Compound  Symmetry  System  Method  Remark  Result
monoclinic MoNbW4  No. 12  substitutional tantalum on the tungsten site (next to 2 Mo, 1 Nb and 5 W), 1 out of 24  DFT-PBEsol  doubtful  density of states within about 0.4 eV of the Fermi level 0.457 states/eV per atom
tetragonal CoFe2Ge  No. 123  neutral cobalt vacancy, periodic cell with 32 atoms  DFT-PBEsol  -  density of states within about 0.4 eV of the Fermi level 0.945 states/eV per atom; spin polarisation near the Fermi level -47.60 %; net spin moment of the cell 40.02 μB; largest spin moment on one atom 2.241 μB
A15 GeMo3  No. 223  substitutional arsenic on the molybdenum site, 1 out of 24  DFT-PBEsol  -  density of states within about 0.4 eV of the Fermi level 0.512 states/eV per atom
orthorhombic Fe14GaGe  No. 65  -  DFT-PBEsol  -  density of states within about 0.4 eV of the Fermi level 0.932 states/eV per atom; spin polarisation near the Fermi level 1.41 %; largest spin moment on one atom 2.348 μB
hexagonal Co6IrPt  No. 187  neutral interstitial nitrogen, periodic cell with 24 atoms  HSEsol  -  density of states within about 0.4 eV of the Fermi level 0.310 states/eV per atom; spin polarisation near the Fermi level -35.14 %; largest spin moment on one atom 2.223 μB
monoclinic GaIn3S4Te2  No. 8  neutral antisite tellurium on the sulfur sublattice (site 2 of 4), periodic cell with 30 atoms  mBEEF  -  density of states within about 0.4 eV of the Fermi level 0.053 states/eV per atom
Nb6PtB7  P1  close pair  DFT-HSE06  -  density of states within about 0.4 eV of the Fermi level 0.257 states/eV per atom
TiIr2Cu  P4/mmm  -  DFT-PBEsol  -  density of states within about 0.4 eV of the Fermi level 0.715 states/eV per atom
orthorhombic plumbic oxide (PbO2)  No. 62  substitutional hydrogen on the oxygen site (4-fold site), 1 out of 16  AM05  -  density of states within about 0.4 eV of the Fermi level 0.083 states/eV per atom
monoclinic C5Hf4Nb  No. 12  substitutional zirconium on the hafnium site (site 1 of 2), 1 out of 12  DFT-PBEsol  -  density of states within about 0.4 eV of the Fermi level 0.218 states/eV per atom
tetragonal La4Pt  No. 87  -  DFT-HSE06  -  density of states within about 0.4 eV of the Fermi level 1.031 states/eV per atom
Zr2Si  I4/mcm  Zn substituting for Zr, 1 in 16  DFT-r2SCAN  -  density of states within about 0.4 eV of the Fermi level 0.596 states/eV per atom
L12 Fe3Ge  -  substitutional gallium on the iron site, 1 out of 24  DFT-r2SCAN  -  density of states within about 0.4 eV of the Fermi level 0.487 states/eV per atom; spin polarisation near the Fermi level -17.25 %; net spin moment of the cell 61.73 μB; largest spin moment on one atom 2.818 μB
monoclinic Al2Ba6Cu3Ga19  No. 3  far configuration  DFT-PBEsol  doubtful  density of states within about 0.4 eV of the Fermi level 0.351 states/eV per atom
hexagonal AgC2GaV4  No. 187  substitutional nitrogen on the carbon site, 1 out of 8  DFT-r2SCAN  -  density of states within about 0.4 eV of the Fermi level 0.592 states/eV per atom
tetragonal TaW2  No. 139  substitutional vanadium on the tungsten site, 1 out of 18  DFT-HSE06  -  density of states within about 0.4 eV of the Fermi level 0.449 states/eV per atom
MgCu6Al  P-6m2  Hg substituting for Al, 1 in 6  DFT-r2SCAN  -  density of states within about 0.4 eV of the Fermi level 0.286 states/eV per atom
GeSi4C2  Cm  -  OFR2  -  density of states within about 0.4 eV of the Fermi level 0.177 states/eV per atom
tetragonal LaPt2Zn2  No. 123  neutral platinum vacancy, periodic cell with 30 atoms  DFT-PBEsol  -  density of states within about 0.4 eV of the Fermi level 0.499 states/eV per atom
trigonal Se2Te4Zr3  No. 164  neutral zirconium vacancy (next to 6 Se), periodic cell with 36 atoms  r2SCAN+rVV10  -  density of states within about 0.4 eV of the Fermi level 0.395 states/eV per atom
hexagonal OsSc6Te2  No. 189  -  HSE12s  -  density of states within about 0.4 eV of the Fermi level 0.715 states/eV per atom
AgBrCl  -  neutral silver vacancy in a sheet, periodic cell with 36 atoms  HSEsol  doubtful: the run may have ended in a false, metastable or unconverged electronic or spin state  density of states within about 0.4 eV of the Fermi level 0.571 states/eV per atom
monoclinic AgCu2O4  No. 15  substitutional platinum on the copper site, 1 out of 8  HISS+SOC  -  density of states within about 0.4 eV of the Fermi level 0.226 states/eV per atom
tetragonal MgPd9Zn2  No. 123  -  r2SCAN+SOC  -  density of states within about 0.4 eV of the Fermi level 0.812 states/eV per atom